Zr4CTe5 (C2/m, monoclinic) by r²SCAN+rVV10 -> bare plasma frequency ωpl 2.53 eV, root-mean-square Fermi velocity 3.36 ×10⁵ m/s, ρ0λ product 27.6 ×10⁻¹⁶ Ω m², ωp,min 1.57 eV, ωp,max 3.47 eV, ρ × λ (best axis) 15.6 ×10⁻¹⁶ Ω m²
Sc2CrSbO8 (Cmmm, orthorhombic) by r²SCAN+U -> average Bader charge of Sc 2.14 e, average Bader charge of Cr 2.24 e, average Bader charge of Sb 3.08 e, average Bader charge of O -1.20 e